Computed values

OH-terminated amorphous SiO₂ (4.1 OH nm⁻²), adsorbed product of the step O-H* + O-Hf(OH)3* → (O)2Hf(OH)2* + H2O (earlier: HfCl4 binds at O-H and loses Cl as HCl, then H2O replaces the grafted group's Cl with OH, releasing HCl (three times)), areal coverage of 0.69 per square nanometer | r2SCAN on r2SCAN+rVV10 geometries (remark: one small patch, and a learned potential made the glass; the surface is metastable, as it has a lower form; the product may have lower forms) | ΔE_vac (adsorbate-covered minus adsorbate-free surface): -0.44 eV